First-principles data

silver cobaltite (AgCoO2) (space group R-3m), uniaxially strained by +0.75% along [0001] by DFT (PBEsol) -> energy relative to the unstrained cell 0.549 meV/atom, uniaxial stress, positive in tension 2.204 GPa
Hf1 S1 Te1, 2D form by PET-OMat-S (machine-learned potential) -> formation energy -1.1 eV per atom
Hf2 O8 Ti1 V1 (space group Cm), uniaxially strained by -1.5% along [001] by r2SCAN meta-GGA -> magnetic moment 0.1 μB per atom
LaI3 (space group P63/m) by PBE0 -> theoretical smallest direct gap 3.829 eV
Ga2 Ge1 Te4 (space group R-3m) by LDA (VWN) -> density of states within about 0.2 eV of the Fermi level 0.428 states/eV per atom
Nb1 Se4 W1, 2D form by r2SCAN+SOC -> work function 5.5 eV
L12 Ag3In, +1.5% equibiaxial strain in (110) by revPBE+D3(BJ) -> density of states within about 0.2 eV of the Fermi level 0.283 states/eV per atom, mean Fermi velocity 12.52 10⁵ m/s, energy relative to the unstrained cell 4.615 meV/atom, mean in-plane stress, positive in tension 2.632 GPa
LiGa (space group Fd-3m), on the lattice of LiAl by r2SCAN meta-GGA (remark: without LO-TO splitting) -> highest zone-center phonon 333 cm⁻¹
B2 S2 Te1 (space group I4_1md), uniaxially strained by -1.2% along [110] by DFT (PBE) -> theoretical band gap 1.7 eV
Al3As2Sb (space group I-4m2) by MACE-MPA-0 (machine-learned potential) (remark: without LO-TO splitting) -> highest zone-center phonon 326 cm⁻¹
Co2 Ni1 Si6 (space group Immm) by DFT-LDA (remark: doubtful: it includes the strain energy of another functional's geometry) -> formation energy -0.6 eV per atom
manganese monotelluride (MnTe) (space group P6_3/mmc), +2% equibiaxial strain in (11-20) by DFT (PBEsol) (remark: doubtful) -> density of states within about 0.2 eV of the Fermi level 0.330 states/eV per atom